When a (010)-oriented surface of monoclinic TaNbP$_{2}$ in Pc, No. 7 (14.1 Å film) is calculated with HSE06 (remark: doubtful: the step to a band edge, which was taken from another method's bands, may not hold here), the ionization potential (IP) is 3.9 eV.